Simulation summary

We ran HSE06@PBE on GeSnSSe(11-20) surface (R3m) (8.0 Å thick) and found that its calculated smallest direct gap is 1.302 eV. We ran HSE06 hybrid DFT on a nanosheet of silver monoiodide-IV (3L) and found that its calculated smallest direct gap is 2.531 eV. When bulk AgI (wurtzite, P63mc) is measured, the band gap is 2.8 eV (300 K). We ran HSE06 hybrid DFT on InBNP (R3m) and found that its calculated smallest direct gap is 0.828 eV. When Ga5P4As(100) surface (Imm2) (5.9 Å thick) is calculated with DFT (PBE), the calculated smallest direct gap is 0.724 eV. In experiments on GaP0.8As0.2 (alloy, F-43m), the smallest direct gap is 2.44 eV (polycrystal, 1e+17 carriers per cm³, 300 K, electroreflectance). When zinc-blende aluminum monophosphide(110) surface (11.6 Å thick) is calculated with HSE06@PBE, the calculated smallest direct gap is 2.435 eV. Experimentally, bulk AlP (zincblende, F-43m) has a smallest direct gap of 3.62 eV (300 K, excitonic gap, photoluminescence). We ran DFT (PBE) on Ga6PAs5(010) surface (Cm) (6.1 Å thick) and found that its calculated smallest direct gap is 0.766 eV. When hexagonal cadmium(II) selenide(10-10) surface (7.6 Å thick) is calculated with HSE06+D3(BJ), the calculated smallest direct gap is 2.192 eV. As measured, bulk CdSe (P63mc) has a band gap of 1.74 eV (300 K). We ran HSE06@PBE on Li4SiGeO6(010) surface (Cm) (14.2 Å thick) and found that its calculated smallest direct gap is 6.073 eV. We ran HSE06 hybrid DFT on the (100) surface of ScIn2N3 (Cmc21) (16.0 Å film) and found that its calculated smallest direct gap is 2.407 eV. When Sn2S3Se (Cm) is calculated with PBE+D3(BJ), the calculated smallest direct gap is 0.865 eV. When Ge3Si (C2/m) is calculated with HSE06@PBE, the calculated smallest direct gap is 1.085 eV. We ran DFT (PBEsol) on MgCdZnO3 (P21/m) and found that its calculated smallest direct gap is 1.107 eV.